First-principles data

Crystal & Symmetry & Functional & Cell volume per atom [Å^3/atom] \\
\hline
ZrHf$_{3}$Ge$_{4}$Si$_{4}$ & #21 & DFT-PBEsol & 17 \\
Mg$_{4}$H$_{2}$O$_{5}$ & #164 & SevenNet-0+D3(BJ) (machine-learned potential) & 9 \\